First-principles data

## surface-fluorinated rutile-type SnO2(110) with an areal F density of 9.3 nm⁻², reaction Sn* + F* + Zn(C2H5)2(g) → Sn(C2H5)* + ZnF(C2H5)(g) at a top Sn atom (originally bonded to 5 O and 1 F), surface unit cell of 1.29 nm²
HSE06-D3(BJ)//r2SCAN+rVV10 results
remark: not checked against measurements; a state may be metastable; sensitive to the slab's thickness
reaction energy of the ligand's uptake: -0.94 eV

## fluorinated α-phase Al2O3(0001) with 10.2 F per square nanometre, reaction Al(NH2)2* + F* + NH3(g) → Al(NH2)3* + HF(g) at a top Al atom (originally bonded to 3 F and 3 O), 1.37 nm² cell of a rebuilt version of the surface
RPBE//r2SCAN+rVV10 results
remark: not checked against measurements; the surface has many rebuilt forms, and lower ones may exist
reaction energy of the ligand's uptake: 0.95 eV

## (110) facet of CuBr, reaction Cu* + PMe3(g) → Cu(PMe3)* at a top Cu atom (originally bonded to 3 Br), surface unit cell of 1.78 nm²
ωB97M-V//r2SCAN+rVV10 results
remark: not checked against measurements; the whole slab distorted, so it may not be the real surface
reaction energy of the ligand's uptake: -1.40 eV

## CoCl2(10-14) slab with one more CoCl2 unit, reaction Co* + PEt3(g) → Co(PEt3)* at the added Co atom (originally bonded to 4 Cl), surface unit cell of 1.49 nm²
RPBE//r2SCAN+rVV10 results
remark: not checked against measurements; its electronic state is in doubt
reaction energy of the ligand's uptake: -1.30 eV

## (110) facet of MgF2, reaction Mg(CF3COO)* + F* + CF3COOH(g) → Mg(CF3COO)2* + HF(g) at a top Mg atom (originally bonded to 5 F), surface unit cell of 1.58 nm²
rev-vdW-DF2//r2SCAN+rVV10 results
remark: not checked against measurements; a state may be metastable
reaction energy of the ligand's uptake: 0.25 eV

## GaN(0001) with 0.75 ML Cl (relative to top-layer Ga), reaction Ga(HCOO)* + Cl* + HCOOH(g) → Ga(HCOO)2* + HCl(g) at a top Ga atom (originally bonded to 3 N and 2 Cl), surface unit cell of 1.05 nm²
rev-vdW-DF2//r2SCAN+rVV10 results
remark: not checked against measurements; a state may be metastable; the polar slab has an unscreened field
reaction energy of the ligand's uptake: 3.06 eV

## six-coordinated surface site of GaF3(01-12), reaction Ga* + F* + Zn(C2H5)2(g) → Ga(C2H5)* + ZnF(C2H5)(g) at a top Ga atom (originally bonded to 6 F), surface unit cell of 2.01 nm²
HSE06-D3(BJ)//r2SCAN+rVV10 results
remark: not checked against measurements; a state may be metastable
reaction energy of the ligand's uptake: -0.52 eV

## six-coordinated surface site of ScF3(100), reaction ScI2* + F* + HI(g) → ScI3* + HF(g) at a top Sc atom (originally bonded to 6 F), surface unit cell of 1.62 nm²
ωB97M-V//r2SCAN+rVV10 results
remark: not checked against measurements; a state may be metastable
reaction energy of the ligand's uptake: 0.91 eV

## (10-14) facet of MnCl2, reaction Mn* + Cl* + Hacnac(g) → Mn(acnac)* + HCl(g) (acnac = 4-iminopent-2-en-2-olate) at a top Mn atom (originally bonded to 5 Cl), surface unit cell of 1.58 nm²
r2SCAN+rVV10 results
remark: not checked against measurements
reaction energy of the ligand's uptake: 0.30 eV

## pristine monoclinic ZrO2(-111), reaction Zr(CF3COO)3* + CF3COOH(g) → Zr(CF3COO)4* + H* (on O) at a top Zr atom (originally bonded to 6 O), surface unit cell of 1.33 nm²
rev-vdW-DF2//r2SCAN+rVV10 results
remark: not checked against measurements; a state may be metastable
reaction energy of the ligand's uptake: -0.91 eV

## (110) facet of CuCl, reaction Cu* + TMEDA(g) → Cu(TMEDA)* (TMEDA = tetramethylethylenediamine) at a top Cu atom (originally bonded to 3 Cl), surface unit cell of 1.60 nm²
rev-vdW-DF2//r2SCAN+rVV10 results
remark: not checked against measurements; the whole slab distorted, so it may not be the real surface
reaction energy of the ligand's uptake: -1.37 eV

## (001) facet of SnF4, reaction SnH2* + F* + SiH4(g) → SnH3* + SiH3F(g) at a top Sn atom (originally bonded to 6 F), surface unit cell of 1.65 nm²
RPBE//r2SCAN+rVV10 results
remark: not checked against measurements; a state may be metastable
reaction energy of the ligand's uptake: -0.25 eV

## Cl-covered monoclinic HfO2(-111), 9.2 Cl atoms/nm², reaction Hf(OH)* + Cl* + H2O(g) → Hf(OH)2* + HCl(g) at a top Hf atom (originally bonded to 4 O and 3 Cl), surface unit cell of 1.31 nm²
rev-vdW-DF2//r2SCAN+rVV10 results
remark: not checked against measurements; a state may be metastable; includes the strain of a crowded layer; may include a rearrangement of the surface
reaction energy of the ligand's uptake: -0.27 eV

## amorphous-state ZrF4, reaction ZrBr3* + F* + HBr(g) → ZrBr4* + HF(g) at a top Zr atom (originally bonded to 6 F), surface unit cell of 1.39 nm²
HSE06-D3(BJ)//r2SCAN+rVV10 results
remark: not checked against measurements; a state may be metastable; one site of one small amorphous model
reaction energy of the ligand's uptake: 0.75 eV

## (111) crystal plane of beta-phase PbF2, as a surface, reaction PbH* + F* + H2(g) → PbH2* + HF(g) at a top Pb atom (originally bonded to 7 F), surface unit cell of 1.35 nm²
HSE06-D3(BJ)//r2SCAN+rVV10 results
remark: not checked against measurements; a state may be metastable; may include a rearrangement of the surface
reaction energy of the ligand's uptake: 1.20 eV

## amorphous-state HfF4, reaction Hf(OCH3)2* + F* + CH3OH(g) → Hf(OCH3)3* + HF(g) at a top Hf atom (originally bonded to 6 F), surface unit cell of 1.39 nm²
RPBE//r2SCAN+rVV10 results
remark: not checked against measurements; one site of one small amorphous model
reaction energy of the ligand's uptake: 0.51 eV

## β-ZrF4(100) with one added ZrF4 unit, reaction Zr(CO)* + CO(g) → Zr(CO)2* at the added Zr atom (originally bonded to 6 F), 1.54 nm² cell
HSE06-D3(BJ)//r2SCAN+rVV10 results
remark: not checked against measurements
reaction energy of the ligand's uptake: -0.30 eV

## six-coordinate site of α-AlF3(01-12), reaction Al(C2H5)2* + F* + Zn(C2H5)2(g) → Al(C2H5)3* + ZnF(C2H5)(g) at a top Al atom (originally bonded to 6 F), surface unit cell of 1.92 nm²
HSE06-D3(BJ)//r2SCAN+rVV10 results
remark: not checked against measurements; a state may be metastable
reaction energy of the ligand's uptake: 1.87 eV

## clean wurtzite ZnO(10-10) surface, reaction Zn(dmae)* + Hdmae(g) → Zn(dmae)2* + H* (on O) (dmae = 2-dimethylaminoethoxide) at a top Zn atom (originally bonded to 3 O), surface unit cell of 1.34 nm²
rev-vdW-DF2//r2SCAN+rVV10 results
remark: not checked against measurements; crowded by its periodic images
reaction energy of the ligand's uptake: -2.01 eV

## (10-10) facet of LaCl3, reaction La(CF3COO)2* + Cl* + CF3COOH(g) → La(CF3COO)3* + HCl(g) at a top La atom (originally bonded to 8 Cl), surface unit cell of 1.96 nm²
rev-vdW-DF2//r2SCAN+rVV10 results
remark: not checked against measurements
reaction energy of the ligand's uptake: -0.09 eV

## SrF2(111), reaction Sr(acnac)* + F* + Hacnac(g) → Sr(acnac)2* + HF(g) (acnac = 4-iminopent-2-en-2-olate) at a top Sr atom (originally bonded to 7 F), 1.29 nm² cell
rev-vdW-DF2//r2SCAN+rVV10 results
remark: not checked against measurements
reaction energy of the ligand's uptake: 0.92 eV

## fluorinated bixbyite In2O3(111), with 3.4 F per nm², reaction InI2* + F* + SiI4(g) → InI3* + SiFI3(g) at a top In atom (originally bonded to 3 O and 3 F), 1.78 nm² cell
rev-vdW-DF2//r2SCAN+rVV10 results
remark: not checked against measurements; a state may be metastable
reaction energy of the ligand's uptake: -0.83 eV

## amorphous SiO2 bearing 1.4 free OH groups per nm², reaction Si(CH3COO)2* + CH3COOH(g) → Si(CH3COO)3* + H* (on O) at a top Si atom (originally bonded to 4 O), surface unit cell of 1.45 nm²
ωB97M-V//r2SCAN+rVV10 results
remark: not checked against measurements; a state may be metastable; another Si also takes a fifth neighbour, which the equation doesn't show; one patch of a glass that a learned potential made; the site is in a strained three-membered ring; the surface is metastable, as it has a lower form
reaction energy of the ligand's uptake: -0.90 eV

## clean anatase TiO2 (101) slab, reaction Ti(CF3COO)3* + CF3COOH(g) → Ti(CF3COO)4* + H* (on O) at a top Ti atom (originally bonded to 5 O), surface unit cell of 1.55 nm²
HSE06-D3(BJ)//r2SCAN+rVV10 results
remark: not checked against measurements; a state may be metastable; the last uptake includes an O atom's return to its site
reaction energy of the ligand's uptake: -1.53 eV